DFT results

crystal	space group	method	formation energy [eV per atom]
Mn5MoTi4	P4/mmm, No. 123	DFT-r2SCAN	-0.07